the study of doping limits (r2SCAN+rVV10, against HSE06's band edges) gives Y<sub>2</sub>MgTe<sub>4</sub> [R-3m] a p-type doping limit above the valence-band top of 0.66 eV, a n-type doping limit below the conduction-band bottom of 0.43 eV and a higher doping limit of 0.66 eV.